{"formula": "monoclinic zirconia", "case": "Ga–Al defect pair (Ga_Zr–Al_Zr), charge -1, spin 1/2, about C1 symmetry, nucleus: Zr with 7 O at 2.05 to 2.28 Å, 3.44 Å from the atom with the most spin", "xc": "HSE06", "remark": "this charge is never the stable one; the isotropic part lacks core polarization", "⁹¹Zr dipolar hyperfine term T (A∥ = a_iso + 2T) [MHz]": -0.26}